## Ge(111), with one H on each top Ge atom, after adsorbing 7.2 O per nm², 1.25 nm² cell
r2SCAN+rVV10 results
⟨q_Bader⟩ before modification, surface Ge sites taking up 1 added O: 0.31 e
average Bader charge on surface Ge atoms with 1 added O, after surface modification: 0.67 e
average initial length of the Ge–Ge back bonds left unbroken by the modification, for surface Ge atoms that bond to 1 added O: 2.438 Å
mean bond distance from surface Ge carrying 1 added O to its back-bonded Ge neighbours, intact bonds, after modification: 2.433 Å

## β-Si3N4(0001) bearing 6.0 OH and 6.0 NH per nm², following the adsorption of 5.3 HCl per nm², lateral cell area of 1.50 nm²
r2SCAN+rVV10 results
remark: a rebuilt layer, which a real surface needn't reach; the starting surface has a lower form
pre-modification mean Bader charge, lifted surface Si bonded to 2 added Cl: 3.25 e
mean q_Bader(Si) after modification, lifted surface Si bonded to 2 added Cl atoms: 3.21 e